intermetallic Cu<sub>3</sub>Au [Pm-3m], (111) SISF, with a shift of 1/3[-1-12], under 2% compressive biaxial strain in the plane
functional: r2SCAN
remark: rough
expansion normal to the fault plane: 0.02 Å

Cl atom elimination from SeCl<sub>2</sub> upon gas-phase electron capture to leave the SeCl⁻ anion
functional: ωB97M-V//ωB97X-D3(BJ)
remark: not checked against measurements
thermochemical threshold at 0 K: 0.06 eV

the reaction Al(CH3CH(CH2)CH3)3Cl* → Al(CH3CH(CH2)CH3)2Cl* + CH3CH(CH2)CH3* on Al/Rh-terminated RhAl(110)
functional: harmonic transition-state theory on rev-vdW-DF2
remark: this method missed its lab check on barriers; an adsorbate has partly split
log10 of the reverse reaction rate per site in s⁻¹ at unit coverages and 300 °C: 0.8

gaseous MgCp2, name: bis(cyclopentadienyl)magnesium
functional: ωB97X-D3(BJ)
Hirshfeld charge on Mg: 0.49 e
Hirshfeld charge per Cp ligand: -0.24 e

*HCHO → *CH<sub>2</sub> + *O on the Al/Ni-terminated NiAl(110) facet
functional: r²SCAN+rVV10//rev-vdW-DF2
remark: not checked against measurements
reaction energy for separately adsorbed reactants and products: -0.58 eV

He + Sc system (two neutral atoms in free space), lowest electronic state found, relative to the separate atoms
functional: scalar-relativistic CCSD(T)
remark: not checked against measurements
pair potential V(r) at r = 1.2 Å: 7.306 eV
pair potential V(r) at r = 1.3 Å: 4.883 eV
pair potential V(r) at r = 1.4 Å: 3.294 eV
pair potential V(r) at r = 1.5 Å: 2.267 eV
pair potential V(r) at r = 1.6 Å: 1.612 eV
pair potential V(r) at r = 1.8 Å: 0.927 eV

wurtzite CdSe [P6<sub>3</sub>mc], Gd-on-Cd substitution (GdCd), with the pure elements as reservoirs
functional: HSE06
remark: the guest's 4f shell is frozen; not checked against measurements
defect formation energy E^f for a mid-gap Fermi level: -2.92 eV
equilibrium charge state for a mid-gap Fermi level: 1 e
defect formation energy of the +1 charge state for E<sub>F</sub> at the valence band edge: -3.71 eV

a vacancy of O at the 180° domain wall on (010) in polar orthorhombic (Pca21) HfO2, with the tetragonal pattern reversed and the polar layers in register, which is locally Pbca, charge +2, defect at (0.25, 0.25, 0.25) of the non-polar parent's cell, 4-fold O site, one defect per 53 Å² of wall, wall moving with oxygen staying in its cation tetrahedron
functional: HSE06 on r²SCAN+rVV10 geometries
remark: not checked against measurements; a lower path may be missing; a lower form on the path isn't counted; a well on the path isn't counted; uncorrected for its images' field, which can attract the wall
energy barrier for the domain wall to step through the defect in the easier direction: 1.269 eV
energy barrier for the domain wall to step through the defect in the harder direction: 1.313 eV

unmodified tungsten (110), ordered monolayer of the amine C4H11N (R-NH2 → RNH2*, R = butyl), 4.72 molecules per nm², 1 per cell
functional: rev-vdW-DF2
remark: this kind of calculation missed its lab check
adlayer thickness from the outermost atom of the uncoated surface to that of the adsorbates, disregarding hydrogen: 6.9 Å

the reaction MoOCl4* → MoOCl3* + Cl* on Mo(110) precovered with 23.2 B per nm², 1.12 nm² cell
functional: RPBE//rev-vdW-DF2
remark: an adsorbed state may be short-lived
activation barrier relative to the adsorbed reactant: 0.37 eV

cyclo[CH(SiCl)CHCHCHCH](a) → cyclo[CH(Si)CHCHCHCH](a) + Cl(a) step on a TaSi<sub>2</sub>(10-12) slab with Si termination
functional: harmonic transition-state theory on r²SCAN+rVV10//rev-vdW-DF2
remark: the same calculation in rev-vdW-DF2 missed its lab check on barriers
base-10 logarithm of the forward reaction rate constant in s⁻¹ at 200 °C: 8.6
base-10 logarithm of the forward reaction rate constant in s⁻¹ at 300 °C: 9.3
base-10 logarithm of the forward reaction rate constant in s⁻¹ at 400 °C: 9.7
log10 of the reverse reaction rate per site in s⁻¹ at unit coverages and 300 °C: 4.8

[BiF(H2O)7]²⁺ = [BiF(OH)(H2O)3]⁺ + 3 H2O + H⁺ (aqueous)
functional: ωB97M-V/SMD//B3LYP-D4 with 12 explicit outer waters plus a DLPNO-CCSD(T) correction found without them
remark: the same calculation in ωB97M-V/SMD missed its lab check; the method's mean absolute error on like measurements is 1.9 log units
acidity constant pK_a at 25 °C: 1.8

gas-phase ligand-exchange reaction Rh(CH<sub>2</sub>CHCH<sub>2</sub>)(CO)<sub>2</sub> + Zn(C<sub>2</sub>H<sub>5</sub>)<sub>2</sub> → Rh(C<sub>2</sub>H<sub>5</sub>)(CO)<sub>2</sub> + Zn(CH<sub>2</sub>CHCH<sub>2</sub>)(C<sub>2</sub>H<sub>5</sub>)
functional: CCSD(T)//ωB97X-D3(BJ)
remark: not checked against measurements
Δ<sub>r</sub>H(298 K): 94.0 kJ/mol

an isolated pair of neutral K and Pd atoms, lowest electronic state found, classical scattering by the repulsive part of the potential, by centre-of-mass energy
functional: scalar-relativistic ωB97M-V
remark: not checked against measurements
transport cross section at 100 eV: 3.91 Å²
transport cross section at 300 eV: 2.43 Å²
transport cross section at 1000 eV: 1.33 Å²
transport cross section at 3000 eV: 0.657 Å²

Cu_Hf defect in a free-standing 1T-HfS<sub>2</sub> monolayer
functional: HSE06
remark: a further charge may be stable
thermodynamically stable charge state with the Fermi level at mid-gap: -1 e
q<sub>max</sub> (stable charge states): 1 e
minimum stable defect charge q<sub>min</sub>: -2 e

clean TiN(100) surface, reaction MoOF4 → MoOF3* + F* at a full inhibitor layer of aniline (bound by aniline → C6H6N* + ½ H2; 4.5 per nm²), less one molecule per cell,, 1.78 nm² cell, gas at 10 Pa
functional: transition-state theory on rev-vdW-DF2//r²SCAN+rVV10
remark: not checked against measurements; from a constrained structure, not a true saddle; with estimated vibrations
lg(k<sub>rev</sub>/s⁻¹), T = 400 °C: 4.4
log10 of the reaction probability at 400 °C: 0.0